Computed values

With ωB97M(2)//PBE0-D3(BJ), we obtain for the gas-phase reaction AlF3 + H2S → AlF2(SH) + HF (remark: not checked against measurements) an enthalpy of reaction at 298 K of 63.2 kJ mol⁻¹.

With ωB97M-V//ωB97X-D3(BJ), we obtain for the splitting of a free CHI3 molecule into neutral CI3 and H fragments (remark: not checked against measurements) a ΔE_diss(0 K) of 3.90 eV.

With HSE06//r²SCAN+rVV10, we obtain for the initially clean, siloxane-terminated α-quartz SiO2(0001) surface after adsorption of 4.9 HF molecules per nm² (cell area 1.44 nm²) (remark: a rebuilt layer, which a real surface needn't reach) a modification-induced vacuum level shift, measured against the potential deep inside the slab of -0.04 eV.

With r²SCAN+rVV10, we obtain for amorphous InGaZnO4 with 1.7 HBr nm⁻² adsorbed on the clean surface (cell area 1.16 nm²) (remark: a rebuilt layer, which a real surface needn't reach; one patch of a glass that a learned potential made) a mean net atomic charge (Bader) of added H with 1 O neighbors of 0.60 e and a r(H-O), average bond length for added H atoms bonded to 1 O of 0.972 Å.

Calculations on P-substituted 4H-SiC (P63mc, 2.08% of Si atoms replaced, dopant density 1.0×10²¹ cm⁻³) (periodically repeated neutral dopants, k site coordinated by 4 C, r2SCAN lattice constants of the pristine host, site symmetry 3m, no SOC) with r2SCAN (remark: the same calculation in HSE06 missed its lab check; another form is close in energy, and other methods may prefer it) yield a conductivity effective mass along c (pristine host, rigid-band model, same electron density) of 0.613 m₀ and a free-carrier optical mass for light polarized perpendicular to c (rigid-band host, equal electron concentration) of 0.374 m₀.

Calculations on silver on the hafnium site (Ag_{Hf}) in polar orthorhombic hafnia [No. 29] with r²SCAN with HSE06 band edges (remark: the carriers may be the host's own; a charge may not be stable) yield an upper limit of the stable charge-state range of 1 e.

With HSE06 on r²SCAN+rVV10 geometries, we obtain for a vacuum-separated ZrO2 (011) slab containing 6 cation layers and constructed from the monoclinic structure (space group P21/c) (bare surfaces) (remark: not checked against measurements; the k-mesh can miss a band edge) an electron affinity from the bulk CBM, averaged over both surfaces of 1.70 eV.

Calculations on CH2N_ads → CH2_ads + N_ads on aluminum-terminated Al3Ta(110) with RPBE//rev-vdW-DF2 yield an activation barrier relative to the adsorbed reactant of 1.23 eV.

With LAK on r²SCAN geometries, we obtain for an In atom (bonded to 5 O at 2.06 to 2.22 Å) in amorphous In-Ga-Zn oxide (In:Ga:Zn = 3:1:2) (defect-free, quenched sample 6) (remark: such values missed their lab check, which had only other elements; a learned potential made the glass) a C_Q(¹¹⁵In) of -113 MHz.

With scalar-relativistic r²SCAN, we obtain for the isolated neutral Cl–Zr diatomic system (μ < 0 if Zr is δ−, lowest-energy electronic solution found) a dipole moment at a separation of 0.25 Å of 0.53 D, a dipole moment at a separation of 0.3 Å of 1.21 D, a dipole moment at a separation of 0.35 Å of -1.00 D, a dipole moment at a separation of 0.4 Å of -0.86 D, a dipole moment at a separation of 0.45 Å of -1.38 D and a dipole moment at a separation of 0.5 Å of -1.22 D.

Calculations on Ti(OtBu)4 adsorbed on bare C54-TiSi2(001) (coverage 0.64 per nm², intact) with rev-vdW-DF2 (remark: partly dissociated, with a bond stretched by over 18%; the thin slab distorts; the surface is metastable, as it has a lower form) yield a d_min(O_ads-Ti_surf) of 1.97 Å.

With r²SCAN on r²SCAN+rVV10 geometries, we obtain for reacted BCl3 (split into BCl2 (on O) and Cl (on Al)) on Al2O3 (amorphous, 7.2 surface F per nm²) (surface coverage 0.90 nm⁻²) (remark: one small patch, and a learned potential made the glass; the surface is metastable, as it has a lower form; other products may be lower) a change in vacuum level on adsorption (after minus before) of 0.00 eV.

Calculations on an O atom (bonded to 1 In and 3 Zn; 3.62 Å from the defect) at interstitial H (charge -1; as a hydroxyl; nearest metals Ga at 2.5 Å, Zn at 2.7 Å, In at 2.8 Å, Ga at 3.4 Å and Zn at 3.6 Å) in amorphous 1:1:4 indium-gallium-zinc oxide with r2SCAN (remark: not checked against measurements; a learned potential made the glass; metals trap two of the electrons, and in HSE06 such forms are almost never as stable as charge +1; includes a lasting rearrangement of the glass; without the cell's charged background, about 0.2 eV higher per unit of positive charge; with the core hole its sign may differ) yield an O 1s binding energy shift in the initial-state approximation, relative to the O mean in the pristine film of -0.07 eV and a ΔEB(O 1s, initial state) with respect to the same site in the defect-free cell of 0.23 eV.

With r²SCAN-D4/SMD//B3LYP-D4 with no outer waters, we obtain for the aqueous conversion of [Al(C2H3O2)(OH)(H2O)4]⁺ (octahedral, singlet, ligand bound by 1 carboxyl O) to [Al(C2H3O2)(OH)(H2O)3]⁺ (octahedral, singlet, ligand bound by 2 carboxyl O) (balanced by liquid water; ligand, in any protonation state: acetate) (remark: not checked against measurements) a standard Gibbs energy difference (products − reactants) at 25 °C of 7.2 kJ mol⁻¹.

With rev-vdW-DF2, we obtain for the band of the bend of OH bonded to two In (3 modes per cell) on hydroxylated bixbyite-type In2O3(111) (3.4 bridging OH nm⁻²) (simulation cell of 1.8 nm²) (remark: such values missed their lab check in r2SCAN+rVV10) an intensity-weighted average harmonic wavenumber of 742 cm⁻¹.

Calculations on an oxygen–oxygen defect pair (O_{As}–O_{As}) in cubic gallium arsenide (lowest-energy structure taken separately for each charge) with HSE06 yield a V_rel (q = +2, EF = VBM) of -23.8 Å³, an Ω_rel for q = +2 with EF at the conduction-band minimum of 14.0 Å³, a lowest (most negative or least positive) strain derivative of the formation energy among defect orientations, (001) biaxial tension, charge state +2, Fermi level at the valence band maximum of 109 meV/%, a largest (most positive) strain derivative of the formation energy among defect orientations, (001) biaxial tension, charge state +2, Fermi level at the valence band maximum of 130 meV/%, a dE_f/dε for uniaxial stress ∥ [110] (ε > 0 in tension, q = +2, EF = E_VBM, min. over orientations) of -33 meV/% and a max. dE_f/dε over orientations (uniaxial stress ∥ [110], tensile ε > 0, q = +2, EF = E_VBM) of 139 meV/%.

With B3LYP-D4/C-PCM with no outer waters, we obtain for [Cu(C2H3N3)2(H2O)3]²⁺(aq) (square pyramidal, doublet, ligand bound by 2 ring N, protonated at ring N ×2; ligand, in any protonation state: 1,2,4-triazole) a largest harmonic vibrational wave number ν̃ of 3836 cm⁻¹.

Calculations on the gas-phase dissociative ionization e⁻ + SnF4(CO) → SnF3(CO)⁺ + F + 2 e⁻ with B2GP-PLYP-D3(BJ)//ωB97X-D3(BJ) (remark: not checked against measurements) yield a thermochemical onset at 0 K of 13.42 eV.

Calculations on the reaction CHOH* → CH* + OH* on N-terminated ε-TaN(10-11) with rev-vdW-DF2 (remark: this method missed its lab check) yield an activation barrier relative to the adsorbed reactant of 0.01 eV.

Calculations on substitutional tungsten (W_{C}) in cubic diamond (carbon) (neutral charge state, spin magnetic moment 2 μB) with r2SCAN yield a distance of the tungsten atom from its nominal lattice position of 0.00 Å.

Calculations on the band of the Si-H stretch of SiH bonded to Ge and two Si (one mode per cell) at the reacting site after the step Si2H6(g) → Si2H5* + H* (at the two atoms of one dimer (bare Si and bare Ge)) on clean Si(001)-(2×1) surface (simulation cell of 2.4 nm²) with rev-vdW-DF2 (remark: the product may have lower forms) yield an avg. bond length (stretching bonds) of 1.506 Å.

With r²SCAN+rVV10, we obtain for Ta(NtBu)(NEt2)3 adsorbed on Ru(0001), with a quarter layer of O in hcp hollows (2×2) (coverage 0.57 × 10¹⁴ cm⁻², molecular state) a net Bader charge of the adsorbate of 0.45 e and a work function shift upon adsorption of -1.16 eV.

Calculations on [Cu(C3H2O4)2(H2O)]³⁻(aq) (T-shaped, singlet, ligand bound by 2 carboxyl O; ligand, in any protonation state: malonate) with B3LYP-D4/C-PCM with no outer waters yield a largest harmonic vibrational wave number ν̃ of 3486 cm⁻¹.

With HSE06, we obtain for an arsenic–carbon defect pair (As_{Si}–C_{i}) in 4H-silicon carbide (4H polytype, charge 0, spin 1/2, on the hexagonal site of Si, about Cs symmetry, nucleus: C with 4 Si at 1.85 to 1.89 Å, 3.72 Å from the atom with the most spin, mean of 2 alike) an A(¹³C) principal value (smallest in magnitude) of 22.7 MHz, a principal ¹³C hyperfine coupling constant of intermediate magnitude of 22.8 MHz, a ¹³C hyperfine tensor eigenvalue with the largest absolute value of 29.6 MHz and a core contribution to A_iso(¹³C) of -1.78 MHz.